Computed values

chromium phosphate (Cmcm), at 15 GPa
functional: PBEsol
modulus of rigidity (Hill average): 92.06 GPa
Young's modulus E in the Hill approximation: 238.0 GPa
ν (Hill average): 0.293
longitudinal acoustic velocity (polycrystalline average): 8.456 km/s
aggregate shear-wave velocity VS: 4.578 km/s
Debye temperature from elastic constants: 724.3 K

RbCrS2 (C2/c)
functional: PET-OMat-S (machine-learned potential)
remark: doubtful: it relaxed to a cell whose proportions differ from the given one's by over 8%
modulus of rigidity (Hill average): 8.78 GPa
Young's modulus E in the Hill approximation: 23.06 GPa
max. Γ phonon freq. (computed cell): 453.6 cm^-1
ν (Hill average): 0.313
longitudinal acoustic velocity (polycrystalline average): 3.250 km/s
aggregate shear-wave velocity VS: 1.696 km/s

carbon dioxide (P42/mnm)
functional: PET-OMAD-S+D3(BJ) (machine-learned potential)
modulus of rigidity (Hill average): 3.25 GPa
Young's modulus E in the Hill approximation: 8.13 GPa
C11: 7.21 GPa
C12: 3.17 GPa
C13: 5.88 GPa
C33: 9.12 GPa
experimental value: CO2 (solid, Pa-3): Young's modulus = 13.12 GPa (80 K)

SnGeS4 (P-42c)
functional: MACE-MPA-0 (machine-learned potential)
modulus of rigidity (Hill average): 11.27 GPa
Young's modulus E in the Hill approximation: 29.01 GPa
C11: 38.98 GPa
C12: 6.82 GPa
C13: 20.37 GPa
C33: 33.68 GPa

KSbCl4 (C2/m)
functional: SevenNet-0+D3(BJ) (machine-learned potential)
modulus of rigidity (Hill average): 8.30 GPa
Young's modulus E in the Hill approximation: 21.40 GPa
ν (Hill average): 0.289

Pt2PbGe2 (P63/mmc)
functional: PET-MAD-S 1.6 (machine-learned potential)
modulus of rigidity (Hill average): 33.99 GPa
Young's modulus E in the Hill approximation: 92.02 GPa
C11: 144.8 GPa
C12: 84.75 GPa
C13: 79.39 GPa
C33: 168.4 GPa

Na3AsSe3 (R3c)
functional: SevenNet-l3i5 (machine-learned potential)
modulus of rigidity (Hill average): 6.20 GPa
Young's modulus E in the Hill approximation: 16.51 GPa
C11: 29.77 GPa
C12: 16.01 GPa
C13: 12.59 GPa
C33: 15.95 GPa

CuNi (Pmma)
functional: EAM (force field)
modulus of rigidity (Hill average): 64.72 GPa
Young's modulus E in the Hill approximation: 166.1 GPa
ν (Hill average): 0.283
longitudinal acoustic velocity (polycrystalline average): 4.931 km/s
aggregate shear-wave velocity VS: 2.711 km/s
Debye temperature from elastic constants: 398.3 K
experimental value: Cu0.5Ni0.5 (alloy, Fm-3m): Young's modulus = 200 GPa (film, homogeneous annealed foil, (111) texture, in-plane, microtensile test)

Sm2ZnSi (P4/mmm)
functional: SevenNet-0 (machine-learned potential)
modulus of rigidity (Hill average): 16.62 GPa
Young's modulus E in the Hill approximation: 45.69 GPa
C11: 84.06 GPa
C12: 38.01 GPa
C13: 57.57 GPa
C33: 75.58 GPa

Sc2Hf2Pd9Pt3 (C2/m)
functional: PET-OMat-S (machine-learned potential)
modulus of rigidity (Hill average): 77.33 GPa
Young's modulus E in the Hill approximation: 201.5 GPa
ΔE relative to the I4/mmm configuration: -1.278 meV/atom
ν (Hill average): 0.303
longitudinal acoustic velocity (polycrystalline average): 4.619 km/s
aggregate shear-wave velocity VS: 2.457 km/s

SrAg5 (F-43m)
functional: PET-OMat-S (machine-learned potential)
modulus of rigidity (Hill average): 14.60 GPa
Young's modulus E in the Hill approximation: 40.41 GPa
C11: 72.99 GPa
C12: 50.31 GPa
C44: 17.29 GPa
ν (Hill average): 0.384

KLaCl4 (P4/mmm), on the lattice of KLaBr4
functional: PBEsol
modulus of rigidity (Hill average): 9.11 GPa
Young's modulus E in the Hill approximation: 22.22 GPa
C11: 37.38 GPa
C12: 15.98 GPa
C13: 0.68 GPa

La2Ni3MnGa4 (P-4m2)
functional: PET-OMat-S (machine-learned potential)
modulus of rigidity (Hill average): 22.02 GPa
Young's modulus E in the Hill approximation: 60.93 GPa
C11: 123.8 GPa
C12: 54.87 GPa
C13: 79.26 GPa
C33: 111.9 GPa

SrY2S4 (P2/m)
functional: r2SCAN
modulus of rigidity (Hill average): 33.01 GPa
Young's modulus E in the Hill approximation: 81.38 GPa
ν (Hill average): 0.233
longitudinal acoustic velocity (polycrystalline average): 5.250 km/s
aggregate shear-wave velocity VS: 3.099 km/s

Cd2Hg2Se3S (Pm)
functional: SevenNet-0 (machine-learned potential)
modulus of rigidity (Hill average): 11.98 GPa
Young's modulus E in the Hill approximation: 32.99 GPa
ν (Hill average): 0.377
longitudinal acoustic velocity (polycrystalline average): 3.099 km/s
aggregate shear-wave velocity VS: 1.379 km/s
Debye temperature from elastic constants: 149.9 K

Sc2V3Rh (R-3m)
functional: SevenNet-0 (machine-learned potential)
modulus of rigidity (Hill average): 27.85 GPa
Young's modulus E in the Hill approximation: 77.99 GPa
C11: 156.4 GPa
C12: 106.9 GPa
C13: 115.2 GPa
C33: 195.2 GPa

Mg2AgGaSeO3 (Cm)
functional: PBEsol
modulus of rigidity (Hill average): 24.54 GPa
Young's modulus E in the Hill approximation: 67.31 GPa
ν (Hill average): 0.371
longitudinal acoustic velocity (polycrystalline average): 4.909 km/s
aggregate shear-wave velocity VS: 2.220 km/s

CaCoAuSi2 (I-4m2)
functional: SevenNet-0 (machine-learned potential)
modulus of rigidity (Hill average): 23.99 GPa
Young's modulus E in the Hill approximation: 66.48 GPa
C11: 121.2 GPa
C12: 68.89 GPa
C13: 88.55 GPa
C33: 158.5 GPa

Mg3La3Pt2Pd (P-62m)
functional: PET-OMat-S (machine-learned potential)
modulus of rigidity (Hill average): 21.81 GPa
Young's modulus E in the Hill approximation: 58.83 GPa
C11: 85.07 GPa
C12: 46.06 GPa
C13: 57.66 GPa
C33: 94.65 GPa

Sr3NiSb2O9 (P-3m1)
functional: PET-OMat-S (machine-learned potential)
modulus of rigidity (Hill average): 74.15 GPa
Young's modulus E in the Hill approximation: 187.5 GPa
C11: 234.3 GPa
C12: 80.75 GPa
C13: 79.09 GPa
C33: 246.1 GPa

Fe5Pb (Cmmm)
functional: PET-OMat-S (machine-learned potential)
modulus of rigidity (Hill average): 51.19 GPa
Young's modulus E in the Hill approximation: 133.0 GPa
ν (Hill average): 0.299
longitudinal acoustic velocity (polycrystalline average): 4.275 km/s
aggregate shear-wave velocity VS: 2.288 km/s
Debye temperature from elastic constants: 317.5 K

In2HgTe2 (P21/m)
functional: PET-OMAD-S (machine-learned potential)
modulus of rigidity (Hill average): 9.54 GPa
Young's modulus E in the Hill approximation: 26.16 GPa
ν (Hill average): 0.371
longitudinal acoustic velocity (polycrystalline average): 2.456 km/s
aggregate shear-wave velocity VS: 1.113 km/s
Debye temperature from elastic constants: 120.8 K

Cu2Ag (I4/mmm)
functional: EAM (force field)
modulus of rigidity (Hill average): 25.15 GPa
Young's modulus E in the Hill approximation: 70.47 GPa
C11: 143.7 GPa
C12: 94.58 GPa
C13: 116.4 GPa
C33: 123.5 GPa

Ba2Ag2ZnO2S2 (I4/mmm)
functional: SevenNet-0+D3(BJ) (machine-learned potential)
modulus of rigidity (Hill average): 30.12 GPa
Young's modulus E in the Hill approximation: 78.54 GPa
C11: 118.8 GPa
C12: 73.79 GPa
C13: 46.87 GPa
C33: 68.97 GPa

BaLa4Y4 (I4/mmm)
functional: SevenNet-0 (machine-learned potential)
modulus of rigidity (Hill average): 5.35 GPa
Young's modulus E in the Hill approximation: 15.05 GPa
C11: 34.41 GPa
C12: 21.38 GPa
C13: 23.81 GPa
C33: 34.83 GPa

PtAgSn6 (R-3)
functional: PET-OMAD-S (machine-learned potential)
modulus of rigidity (Hill average): 10.57 GPa
Young's modulus E in the Hill approximation: 29.99 GPa
C11: 88.08 GPa
C12: 60.34 GPa
C13: 55.76 GPa
C33: 60.07 GPa

Hf4AuC2As (P-6m2)
functional: PET-OMat-S (machine-learned potential)
modulus of rigidity (Hill average): 77.96 GPa
Young's modulus E in the Hill approximation: 201.7 GPa
C11: 255.6 GPa
C12: 98.07 GPa
C13: 121.9 GPa
C33: 277.7 GPa

Ta5Pb2C3 (R-3m)
functional: PET-OMAD-S (machine-learned potential)
modulus of rigidity (Hill average): 63.25 GPa
Young's modulus E in the Hill approximation: 169.3 GPa
C11: 274.4 GPa
C12: 105.2 GPa
C13: 144.8 GPa
C33: 234.6 GPa

TaWV2C4 (C2/m)
functional: PBEsol
modulus of rigidity (Hill average): 213.2 GPa
Young's modulus E in the Hill approximation: 527.9 GPa
ν (Hill average): 0.238
longitudinal acoustic velocity (polycrystalline average): 7.508 km/s
aggregate shear-wave velocity VS: 4.402 km/s
Debye temperature from elastic constants: 681.0 K

Sb2SSeTe (C2/m)
functional: r2SCAN+D3(BJ)
modulus of rigidity (Hill average): 20.35 GPa
Young's modulus E in the Hill approximation: 50.49 GPa
ν (Hill average): 0.240

CaAl2Sb (P4/mmm)
functional: SevenNet-l3i5 (machine-learned potential)
modulus of rigidity (Hill average): 16.92 GPa
Young's modulus E in the Hill approximation: 44.78 GPa
C11: 69.32 GPa
C12: 37.34 GPa
C13: 30.75 GPa
C33: 50.50 GPa

Rb2O (Fm-3m), on the lattice of K2O
functional: SevenNet-0 (machine-learned potential)
modulus of rigidity (Hill average): 18.32 GPa
Young's modulus E in the Hill approximation: 49.07 GPa
C11: 112.3 GPa
C12: 20.35 GPa
C44: 8.78 GPa
ν (Hill average): 0.340